Computed values

Formula	Space group	Functional	Result
orthorhombic elemental phosphorus	Amm2, orthorhombic	r²SCAN+rVV10	C$_{44}$ 14.4 GPa; C$_{55}$ 7.0 GPa; C$_{66}$ 12.5 GPa
triclinic PtBaS$_6$	P$\bar{1}$, triclinic	r²SCAN+rVV10	C$_{44}$ 3.9 GPa; C$_{55}$ 6.7 GPa; C$_{66}$ 14.5 GPa; C$_{14}$ 3.6 GPa; C$_{15}$ -3.3 GPa; C$_{16}$ -3.5 GPa